Q: What does r²SCAN give for Ba<sub>3</sub>Ge<sub>2</sub>O<sub>7</sub> (I4/mmm)?
A: The enthalpy of formation is -2.46 eV atom⁻¹.

Task: estimate the HSEsol result for Ba<sub>8</sub>CrRh<sub>7</sub>F<sub>40</sub> (P-1).
Answer: enthalpy of formation -2.90 eV atom⁻¹

Q: What does r²SCAN give for MnCo<sub>5</sub>Ga<sub>2</sub> (P4/mmm)?
A: The enthalpy of formation is -0.19 eV atom⁻¹.

Task: estimate the r²SCAN result for La5Al2 (C2/c).
Answer: enthalpy of formation -0.24 eV atom⁻¹

Q: What does r²SCAN give for ZrTaC (C2/m)?
A: The enthalpy of formation is -0.65 eV atom⁻¹.

Task: estimate the GGA-PBEsol result for RhPd2 (P-3m1).
Answer: enthalpy of formation 0.06 eV atom⁻¹

Q: What does r²SCAN give for LaSnTe (P4/nmm)?
A: The enthalpy of formation is -1.25 eV atom⁻¹.

Task: estimate the r2SCAN+rVV10 result for Sr4Ta6O19 (I23).
Answer: enthalpy of formation -3.27 eV atom⁻¹

Q: What does r²SCAN give for Sc<sub>2</sub>RhGa (Fm-3m)?
A: The enthalpy of formation is -0.82 eV atom⁻¹.

Task: estimate the r²SCAN result for SrNi<sub>5</sub>P<sub>2</sub> (Immm).
Answer: enthalpy of formation -0.57 eV atom⁻¹

Q: What does r²SCAN give for BeAlH5 (P21)?
A: The enthalpy of formation is -0.07 eV atom⁻¹.

Q: What does r²SCAN give for ZrPd2 (I4/mmm)?
A: The enthalpy of formation is -0.79 eV atom⁻¹.

Q: What does r²SCAN give for PdAuIn2 (Fm-3m)?
A: The enthalpy of formation is -0.32 eV atom⁻¹.

Q: What does r²SCAN give for MgZr<sub>31</sub>Ga<sub>16</sub> (Fmm2)?
A: The enthalpy of formation is -0.51 eV atom⁻¹.

Task: estimate the r2SCAN+U result for Mg<sub>14</sub>ZnFeSi<sub>8</sub>O<sub>32</sub> (P-1).
Answer: enthalpy of formation -3.05 eV atom⁻¹

Q: What does r2SCANh give for Li<sub>4</sub>CaP<sub>2</sub> (R-3m)?
A: The enthalpy of formation is -0.98 eV atom⁻¹.

Q: What does r²SCAN give for Er<sub>3</sub>NiCu<sub>2</sub>Al<sub>3</sub> (P-62m)?
A: The enthalpy of formation is -0.56 eV atom⁻¹.

Q: What does r2SCAN+U+rVV10 give for MnCrSeO6 (P21212)?
A: The enthalpy of formation is -1.45 eV atom⁻¹.

Task: estimate the r²SCAN result for Ti<sub>6</sub>BN<sub>3</sub> (P2<sub>1</sub>/m).
Answer: enthalpy of formation -1.37 eV atom⁻¹

Q: What does r²SCAN give for Zr<sub>2</sub>RuGa<sub>3</sub> (P6<sub>3</sub>/mmc)?
A: The enthalpy of formation is -0.65 eV atom⁻¹.

Q: What does r2SCAN+U give for PbBiFeTiO<sub>6</sub> (Imm2)?
A: The enthalpy of formation is -2.03 eV atom⁻¹.

Q: What does r2SCAN+U give for Mn<sub>2</sub>Sn<sub>3</sub>O<sub>8</sub> (P6<sub>3</sub>mc)?
A: The enthalpy of formation is -1.93 eV atom⁻¹.

Task: estimate the r²SCAN result for LaIrAs (I4<sub>1</sub>md).
Answer: enthalpy of formation -1.17 eV atom⁻¹

Task: estimate the r²SCAN result for La<sub>3</sub>AuSi<sub>3</sub> (Imm2).
Answer: enthalpy of formation -0.84 eV atom⁻¹